DFT results

| formula | system | theory | result |
|---|---|---|---|
| gaseous GeCl(OH)3 | name: chlorotrihydroxygermane | ωB97X-D3(BJ) | stockholder (Hirshfeld) charge on Ge 0.59 e; stockholder (Hirshfeld) charge on Cl -0.17 e; Hirshfeld charge per hydroxo ligand -0.14 e |
| gaseous GeMe3(tBu) | name: (tert-butyl)trimethylgermane | ωB97X-D3(BJ) | stockholder (Hirshfeld) charge on Ge 0.39 e; Hirshfeld partial charge on each Me ligand -0.10 e; Hirshfeld partial charge of the t-Bu group -0.08 e |
| gaseous GeFCl3⁺ | doublet, cation of: trichlorofluorogermane | ωB97X-D3(BJ) | stockholder (Hirshfeld) charge on Ge 0.63 e; stockholder (Hirshfeld) charge on F -0.14 e; lowest Cl Hirshfeld atomic charge 0.08 e; max. Hirshfeld charge on one Cl atom 0.22 e; unpaired spin population on germanium from Hirshfeld analysis 0.01; unpaired spin population on fluorine from Hirshfeld analysis 0.00 |
| gaseous GeCl3(OH) | name: trichloro(hydroxy)germane | ωB97X-D3(BJ) | stockholder (Hirshfeld) charge on Ge 0.48 e; lowest Cl Hirshfeld atomic charge -0.12 e; max. Hirshfeld charge on one Cl atom -0.10 e; sum of Hirshfeld atomic charges over the OH ligand -0.13 e |